Computed values

crystal; space group; theory; mean atoms-in-molecules (AIM) charge on K [e]; mean atoms-in-molecules (AIM) charge on Bi [e]; mean atoms-in-molecules (AIM) charge on C [e]; mean atoms-in-molecules (AIM) charge on O [e]
KBi(CO3)2; C2/c; DFT-r2SCAN; 0.89; 2.15; 2.34; -1.29